## Co2SiSe4 (space group #50)
r²SCAN+rVV10 results
volume per atom: 24.0 Å³ per atom

## NaInSe2 (space group #166)
DFT (PBE) results
D_calc: 4.93 g/cm³
energy above the lowest-energy combination of other phases: 20 meV atom⁻¹
cohesive energy: 2.96 eV/atom